Calculated properties

## ilmenite-type ZnTiO3 (R-3)
r2SCAN results
remark: doubtful
mean electron mass: 3.21 electron masses

## CuSn3O4 (P4mm)
rev-vdW-DF2 results
energy of formation: -1.21 eV per atom

## TiFe2CoNi (P4mm), on the lattice of MnFe2CoNi
PBEsol results
mean distance to the nearest neighbour: 2.395 Å
mean distance from the Ti site to its 12 nearest neighbours: 2.647 Å

## Ti-Ni-Al compound TiNi4Al5 (P4/mmm, #123), -2% equibiaxial strain in (001)
SevenNet-0 (machine-learned potential) results
volume: 12.8 Å³ per atom

## CoCu3Al3 (R3m)
r²SCAN+rVV10 results
net moment: 0.15 μB per atom

## ordered Mn2FeGe0.5Si0.5 (P-4m2, #115), -3.6% equibiaxial strain in (001)
PBEsol+SOC results
remark: doubtful
density of states within about 0.2 eV of the Fermi level: 0.516 states/eV per atom
largest spin moment on one atom: 2.290 μB
largest orbital moment on one atom, in size: 0.007 μB

## ordered Sn0.25Ge0.75O2 (C2/m, #12), uniaxial [100] strain of +2%
GLLB-SC results
hole mass (harmonic mean over directions): 1.579 m_e

## silver ruthenium fluoride (Ag3RuF7) (Cm, #8)
LDA results
remark: doubtful: it includes the strain energy of another functional's geometry
energy of formation: -1.39 eV per atom

## copper zirconium phosphide (CuZrP2) (P4/nmm, #129), P = 6 GPa
r²SCAN+D3(BJ)-ATM results
density of states within about 0.2 eV of the Fermi level: 0.302 states/eV per atom

## Ru-Ni-Pt compound RuNiPt6 (I4/mmm, #139)
MACE-MPA-0 (machine-learned potential) results
energy of formation: -0.02 eV per atom

## ordered ZnGa1.5Al0.5O4 (R-3m, #166)
HSE06@PBE results
computed smallest direct gap: 4.765 eV

## GaBN2 (P-4m2, #115)
B1WC results
computed smallest direct gap: 4.824 eV